* hydrogen interstitial close to the amorphous Y2O3/amorphous SiO2 interface, interface 2, 5.6 Å into a-Y2O3, charge +1: bonded to 1 O + 1 Y, charge -2: bonded to 4 Y: HISS (remark: one site in one model; the H stays a proton, with its electrons on the stack's own atoms; its depth differs with its charge; the same calculation in HSE06 missed its lab check) effective correlation energy U_eff at charge state 0 -2.16 eV, effective correlation energy U_eff at charge state -1 3.79 eV
* CH3OH(a) → CH2OH(a) + H(a) on Ru(10-15) precovered with 1.2 2,4-dimethylpentadienyl/nm², 1.69 nm² cell, dmpd: 2,4-dimethylpentadienyl: harmonic transition-state theory on optB88-vdW//rev-vdW-DF2 (remark: the same calculation in rev-vdW-DF2 missed its lab check on clean surfaces' barriers) decadic logarithm of the forward rate coefficient in s⁻¹ at 200 °C 7.4, decadic logarithm of the forward rate coefficient in s⁻¹ at 300 °C 8.2, decadic logarithm of the forward rate coefficient in s⁻¹ at 400 °C 8.7, lg(k_rev/s⁻¹) at 300 °C, site-normalised, unit coverages 4.7
* Pbcn GeO2 (100) slab model (α-PbO2 prototype, 6 cation layers, no substrate), indexed with a = 4.3 Å, b = 5.3 Å, c = 4.8 Å, coverage of 1 HF per 25 Å² on each surface: LDA on r2SCAN+rVV10 geometries (remark: not checked against measurements) surface formation energy (mean of both faces, relative to the crystal and free HF at 0 K) 0.37 J/m², 0 K formation energy E_f relative to bulk rutile (P42/mnm) and HF(g) 189.6 meV per cation, E_bulk(parent crystal) − E_bulk(rutile, P42/mnm) 91.3 meV per cation, reaction energy per HF taken up by the bare film (negative if exothermic) -2.450 eV
* α-cristobalite SiO2(101) surface with 4.9 single silanol groups per nm², band of the C-H stretch of CH2 bonded to C and N (the lower in wavenumber of 2 such; 3 modes per cell) at the reacting site after the step O-H* + Hf(NEt2)4 → O-Hf(NEt2)3* + HNEt2, cell area 1.6 nm²: r2SCAN+rVV10 (remark: such values missed their lab check in r2SCAN+rVV10; the product may have lower forms) harmonic vibrational frequency (intensity-weighted average) 2927 cm⁻¹, anharmonic wavenumber ν̃_anh (Morse approximation) 2791 cm⁻¹, harmonic wavenumber after deuteration (H → D) 2136 cm⁻¹
* (0001)-oriented wurtzite Al0.67Sc0.33N between shorted (110)-oriented molybdenum electrodes, 8 cation planes thick, ordered alloy with zigzag chains of the rarer cation, bcc Mo strained to fit the film, abrupt single-domain model, with Hf in place of all the outermost cations at its top interface, polarized toward the top interface: LDA on r2SCAN+rVV10 geometries (remark: not checked against measurements) out-of-plane E-field in the film (negative if depolarizing) 0.5 MV/cm
* amorphous InGaZnO4 with 6.9 OH per nm², band of the symmetric Si-Cl stretch of Cl bonded to Si (the 2nd highest in wavenumber of 3 such; one mode per cell) at the reacting site after the step O-H* + Si2Cl6 → O-Si(SiCl3)Cl2* + HCl (SiCl3 = trichlorosilyl), 1.2 nm² cell: DFT-PBEsol (remark: one small patch, and a learned potential made the glass; the product may have lower forms) mean internuclear distance r of the bonds taking part in the stretch 2.059 Å
* Al(C2H5)I2* on Al/Cu-terminated η2-CuAl(001), Miller indices in the b < c < a setting: rev-vdW-DF2 ΔE_ZPE upon adsorption 0.01 eV, net charge of the adsorbed species by Bader analysis -0.31 e, work-function difference between the surface with and without the adsorbate, one adsorbate per 1.23 nm² 0.22 eV, maximum harmonic vibrational wavenumber of the adsorbate 2995 cm⁻¹
* a 2-atom Ta cluster on monolayer MoTe2, unreacted with the surface: r2SCAN+rVV10 (remark: this method missed its lab check; the heaped form may be barely stable, or a saddle) E(heaped or upright) − E(flat-lying) 1.26 eV